First-principles data

2H-WSe<sub>2</sub> (space group P63/mmc) with Mo replacing 4.17% of the W atoms (6.7×10²⁰ cm⁻³), layered bulk crystal, periodic neutral dopants, pristine r2SCAN+rVV10 cell, no SOC
functional: HSE06 on r2SCAN+rVV10 geometries
remark: this method missed its lab check
calculated change in the band gap on doping (between the host-like band edges): -0.004 eV

gallium-doped Si<sub>3</sub>Ge (P-4m2) containing 1.9×10²⁰ cm⁻³ of substitutional Ga_Ge (1.56% of that sublattice), ordered alloy, periodically repeated neutral dopants, lattice constants fixed at the undoped r2SCAN values, no SOC
functional: r²SCAN
remark: the same calculation in HSE06 missed its lab check
calculated change in the band gap on doping (between the host-like band edges): -0.026 eV